Calculated properties

| Crystal | Symmetry | Theory | Remark | Result |
|---|---|---|---|---|
| LaSiO3F | P-62c | r2SCAN meta-GGA | signs depend on the cell's orientation | Pockels coefficient (r11) -1.89 pm/V |
| SrCo2V2O8 | I4_1cd | r2SCAN+U and HSE06 | - | highest polar longitudinal frequency 919 cm-1 |